Crystal	Space group	Theory	Result
Li₄Ni₃Pd₃Nb₂O₁₆	No. 1	r²SCAN+U	volume per atom 10.9 A^3/atom
O'3-sodium nickelate	No. 12	r²SCAN+U	magnetic moment 0.00 μB/atom